Cu21SiGe2 (Immm) by DFT-r2SCAN => mean nearest-neighbour (NN) distance of germanium for a coordination number of 12 2.565 Å
monoclinic ordered Co<sub>3</sub>Ga<sub>2</sub>Sn<sub>0.5</sub>Ge<sub>1.5</sub> (C2) by DFT-r2SCAN => mean nearest-neighbour (NN) distance of germanium for a coordination number of 12 2.662 Å, mean nearest-neighbour (NN) distance of tin for a coordination number of 12 2.723 Å
orthorhombic Cu<sub>21</sub>GeSi<sub>2</sub> (Immm) by DFT-r2SCAN => mean nearest-neighbour (NN) distance of germanium for a coordination number of 12 2.570 Å